DFT results

crystal & system & functional & remark & initial-state Zn 1s binding-energy shift (relative to its element's mean in the defect-free film) [eV] & initial-state Zn 1s binding-energy shift (relative to the same atom without the defect) [eV] \\
\hline
InGaZnO$_{4}$ in the amorphous state & Zn atom (bonded to 4 O; 3.36 Å from the defect) at interstitial H (charge -1; as H on metal; nearest metals Zn at 1.7 Å, Ga at 1.7 Å, Zn at 2.7 Å, Ga at 3.2 Å and Ga at 3.2 Å) & DFT-r2SCAN & not checked against measurements; a learned potential made the glass; usually not the lowest form at this charge; without the cell's charged background, about 0.2 eV higher per unit of positive charge; with the core hole its sign may differ & -0.10 & 0.06 \\
amorphous In-Ga-Zn oxide (In:Ga:Zn = 1:1:4) & Zn atom (bonded to 4 O; 3.19 Å from the defect) at an O vacancy holding one H (charge -1; as H on metal; the missing O was bonded to 4 Zn; nearest metals Zn at 1.1 Å, Zn at 1.6 Å, Zn at 2.2 Å, Zn at 3.2 Å and Zn at 3.3 Å) & DFT-r2SCAN & not checked against measurements; a learned potential made the glass; metals trap two of the electrons, and in HSE06 such forms are almost never as stable as charge +1; includes a lasting rearrangement of the glass; without the cell's charged background, about 0.2 eV higher per unit of positive charge; with the core hole its sign may differ & -0.07 & 0.16 \\
a-InGaZnO (In:Ga:Zn = 5:1:6) & Zn atom (bonded to 4 O; 2.78 Å from the defect) at interstitial H (charge +1; as a hydroxyl; nearest metals In at 2.5 Å, In at 2.7 Å, In at 2.7 Å, Zn at 2.8 Å and Zn at 3.0 Å) & DFT-r2SCAN & not checked against measurements; a learned potential made the glass; without the cell's charged background, about 0.2 eV higher per unit of positive charge; with the core hole its sign may differ & -0.17 & -0.08 \\
a-GaZnO (Ga:Zn = 1:5) & Zn atom (bonded to 4 O; 3.30 Å from the defect) at an O vacancy holding one H (charge -1; as H on metal; the missing O was bonded to 1 Ga and 3 Zn; nearest metals Zn at 1.4 Å, Zn at 1.9 Å, Zn at 2.0 Å, Ga at 2.3 Å and Zn at 3.3 Å) & DFT-r2SCAN & not checked against measurements; a learned potential made the glass; it may ionize in a larger cell; metals trap two of the electrons, and in HSE06 such forms are almost never as stable as charge +1; without the cell's charged background, about 0.2 eV higher per unit of positive charge; with the core hole its sign may differ & 0.76 & -0.04 \\
a-InGaZnO (In:Ga:Zn = 1:3:2) & Zn atom (bonded to 4 O; 3.71 Å from the defect) at interstitial H (charge -1; as a hydroxyl; nearest metals Ga at 2.4 Å, Ga at 2.5 Å, Zn at 2.6 Å, Zn at 2.7 Å and In at 2.8 Å) & DFT-r2SCAN & not checked against measurements; a learned potential made the glass; metals trap two of the electrons, and in HSE06 such forms are almost never as stable as charge +1; without the cell's charged background, about 0.2 eV higher per unit of positive charge; with the core hole its sign may differ & 0.08 & 0.18 \\
amorphous In-Zn oxide (In:Zn = 1:5) & Zn atom (bonded to 4 O; 3.89 Å from the defect) at an O vacancy (charge +2; the missing O was bonded to 4 Zn; nearest metals Zn at 2.0 Å, Zn at 2.4 Å, Zn at 2.4 Å, Zn at 2.5 Å and Zn at 3.2 Å) & DFT-r2SCAN & not checked against measurements; a learned potential made the glass; includes a lasting rearrangement of the glass; without the cell's charged background, about 0.2 eV higher per unit of positive charge; with the core hole its sign may differ & 0.19 & 0.30 \\
amorphous In-Zn oxide (In:Zn = 1:3) & Zn atom (neighbours O at 1.93, 1.95 and 2.07 Å; H at 1.77 Å; nearest metal Zn at 2.96 Å; 1.77 Å from the defect) at an O vacancy holding one H (charge +1; as H on metal; the missing O was bonded to 3 In and 1 Zn; nearest metals Zn at 2.0 Å, In at 2.1 Å, In at 2.2 Å, In at 2.7 Å and Zn at 2.8 Å) & DFT-r2SCAN & not checked against measurements; a learned potential made the glass; without the cell's charged background, about 0.2 eV higher per unit of positive charge; with the core hole its sign may differ & 0.50 & 0.33 \\
a-GaZnO (Ga:Zn = 1:2) & Zn atom (bonded to 4 O; 2.62 Å from the defect) at an O vacancy holding one H (charge -1; as H on metal; the missing O was bonded to 2 Ga and 2 Zn; nearest metals Ga at 1.8 Å, Zn at 2.6 Å, Zn at 2.8 Å, Zn at 3.3 Å and Zn at 3.4 Å) & DFT-r2SCAN & not checked against measurements; a learned potential made the glass; metals trap two of the electrons, and in HSE06 such forms are almost never as stable as charge +1; includes a lasting rearrangement of the glass; without the cell's charged background, about 0.2 eV higher per unit of positive charge; with the core hole its sign may differ & 0.10 & 0.14 \\
a-InZnO (In:Zn = 1:1) & Zn atom (bonded to 5 O; 3.58 Å from the defect) at an O vacancy (charge 0; the missing O was bonded to 4 In; nearest metals In at 1.9 Å, In at 2.1 Å, In at 2.2 Å, In at 2.4 Å and Zn at 3.5 Å) & DFT-r2SCAN & not checked against measurements; a learned potential made the glass; it may ionize in a larger cell; with the core hole its sign may differ & -0.30 & -0.07 \\
amorphous In-Ga-Zn oxide (In:Ga:Zn = 1:1:2) & Zn atom (bonded to 6 O; to 5 O without the defect; 2.51 Å from the defect) at interstitial H (charge -1; as a hydroxyl; nearest metals Zn at 2.5 Å, Zn at 2.5 Å, Zn at 2.6 Å, Ga at 2.7 Å and In at 2.8 Å) & DFT-r2SCAN & not checked against measurements; a learned potential made the glass; metals trap two of the electrons, and in HSE06 such forms are almost never as stable as charge +1; includes a lasting rearrangement of the glass; without the cell's charged background, about 0.2 eV higher per unit of positive charge; with the core hole its sign may differ & -0.26 & -0.24 \\
a-InGaZnO (In:Ga:Zn = 10:1:1) & Zn atom (bonded to 5 O; 3.48 Å from the defect) at an O vacancy holding one H (charge +1; as H on metal; the missing O was bonded to 4 In; nearest metals In at 2.0 Å, In at 2.3 Å, In at 2.6 Å, In at 2.7 Å and Ga at 3.4 Å) & DFT-r2SCAN & not checked against measurements; a learned potential made the glass; without the cell's charged background, about 0.2 eV higher per unit of positive charge; with the core hole its sign may differ & -0.41 & 0.09 \\
a-InGaZnO (In:Ga:Zn = 1:3:6) & Zn atom (bonded to 4 O; to 5 O without the defect; 3.89 Å from the defect) at an O vacancy holding one H (charge -1; as H on metal; the missing O was bonded to 1 Ga and 3 Zn; nearest metals Ga at 1.8 Å, Zn at 1.9 Å, Zn at 2.2 Å, Zn at 2.6 Å and Zn at 3.3 Å) & DFT-r2SCAN & not checked against measurements; a learned potential made the glass; metals trap two of the electrons, and in HSE06 such forms are almost never as stable as charge +1; without the cell's charged background, about 0.2 eV higher per unit of positive charge; with the core hole its sign may differ & -0.09 & -0.19 \\
a-InGaZnO (In:Ga:Zn = 3:1:2) & Zn atom (bonded to 4 O; 2.92 Å from the defect) at interstitial H (charge -1; as a hydroxyl; nearest metals Zn at 2.5 Å, Ga at 2.6 Å, Zn at 2.6 Å, Zn at 2.6 Å and In at 2.7 Å) & DFT-r2SCAN & not checked against measurements; a learned potential made the glass; it may ionize in a larger cell; metals trap two of the electrons, and in HSE06 such forms are almost never as stable as charge +1; includes a lasting rearrangement of the glass; without the cell's charged background, about 0.2 eV higher per unit of positive charge; with the core hole its sign may differ & 0.26 & -0.41 \\
amorphous In-Zn oxide (In:Zn = 5:1) & Zn atom (bonded to 5 O; 2.87 Å from the defect) at an O vacancy holding one H (charge -1; as H on metal; the missing O was bonded to 3 In; nearest metals In at 1.9 Å, In at 2.0 Å, In at 2.4 Å, In at 2.7 Å and Zn at 4.0 Å) & DFT-r2SCAN & not checked against measurements; a learned potential made the glass; the structure isn't a minimum in HSE06; it may ionize in a larger cell; metals trap two of the electrons, and in HSE06 such forms are almost never as stable as charge +1; without the cell's charged background, about 0.2 eV higher per unit of positive charge; with the core hole its sign may differ & -0.07 & 0.04 \\